First-principles data

Compound & System & Theory & Result \\
\hline
second transition state in the aqueous cleavage of the Ge-O bond of Ge(OH)3-OSi(OH)3 (a cluster model of SiGe's oxide) by acid hydrolysis with H3O⁺ & 3 further explicit waters, etchant at 1 mol/L, associative path; at this point: H transfer & ωB97M-V/SMD//B3LYP-D4 & Ge-O Wiberg bond order (bond to the leaving group) 0.49; intrinsic atomic orbital charge on the central Ge 1.77 e; intrinsic atomic orbital charge on the leaving O -0.87 e \\
first transition state in GeO$_2$ etching by aqueous HF with H$_3$O⁺, modeled as Ge-O bond breaking in the GeCl$_2$(OH)-OGeH$_3$ cluster & 3 further explicit waters, etchant at 1 mol/L, its parts already together, associative path; at this point: Ge-F forms and H transfer & ωB97M-V/SMD//B3LYP-D4 & Ge-O Wiberg bond order (bond to the leaving group) 0.76; intrinsic atomic orbital charge on the central Ge 1.43 e; intrinsic atomic orbital charge on the leaving O -0.88 e; Ge-F Wiberg bond order (forming bond) 0.16 \\
second transition state in the aqueous cleavage of the Ge-O bond of Ge(OH)3-OSiH3 (a cluster model of SiGe's oxide) by HF2⁻ & 3 further explicit waters, etchant at 1 mol/L, associative path; at this point: Ge-O breaks and H transfer & ωB97M-V/SMD//B3LYP-D4 & Ge-O Wiberg bond order (bond to the leaving group) 0.08; intrinsic atomic orbital charge on the central Ge 1.81 e; intrinsic atomic orbital charge on the leaving O -0.92 e \\
second transition state in the aqueous cleavage of the Ge-O bond of Ge(OH)3-OSi(OH)3 (a cluster model of SiGe's oxide) by H3PO4 & 3 further explicit waters, etchant at 1 mol/L, associative path; at this point: H transfer & ωB97M-V/SMD//B3LYP-D4 & Ge-O Wiberg bond order (bond to the leaving group) 0.41; intrinsic atomic orbital charge on the central Ge 1.75 e; intrinsic atomic orbital charge on the leaving O -0.90 e \\
third intermediate in the aqueous cleavage of the Ge-O bond of Ge(OH)F2-OGe(OH)3 (a cluster model of GeO2) by F⁻ & 3 further explicit waters, etchant at 1 mol/L, associative path; at this point: adduct & ωB97M-V/SMD//B3LYP-D4 & Ge-O Wiberg bond order (bond to the leaving group) 0.32; intrinsic atomic orbital charge on the central Ge 1.80 e; intrinsic atomic orbital charge on the leaving O -0.80 e \\
second transition state in the aqueous cleavage of the Ge-O bond of GeF3-OSiH3 (a cluster model of SiGe's oxide) by HF & 3 further explicit waters, etchant at 1 mol/L, associative path; at this point: Ge-F forms and H transfer & ωB97M-V/SMD//B3LYP-D4 & Ge-O Wiberg bond order (bond to the leaving group) 0.74; intrinsic atomic orbital charge on the central Ge 1.90 e; intrinsic atomic orbital charge on the leaving O -0.97 e \\
TS2 for Ge–O bond cleavage in Ge(OH)$_2$F-OGe(OH)$_3$ (GeO$_2$ cluster model) by aqueous OH⁻ & 3 further explicit waters, etchant at 1 mol/L, associative path; at this point: Ge-O breaks & ωB97M-V/SMD//B3LYP-D4 & Ge-O Wiberg bond order (bond to the leaving group) 0.10; intrinsic atomic orbital charge on the central Ge 1.80 e; intrinsic atomic orbital charge on the leaving O -1.01 e \\
first intermediate in the aqueous cleavage of the Ge-O bond of GeF3-OGe(OH)3 (a cluster model of GeO2) by H2O2 (keeping its O-O bond) & 3 further explicit waters, etchant at 1 mol/L, associative path; at this point: adduct & ωB97M-V/SMD//B3LYP-D4 & Ge-O Wiberg bond order (bond to the leaving group) 0.77; intrinsic atomic orbital charge on the central Ge 1.90 e; intrinsic atomic orbital charge on the leaving O -0.93 e \\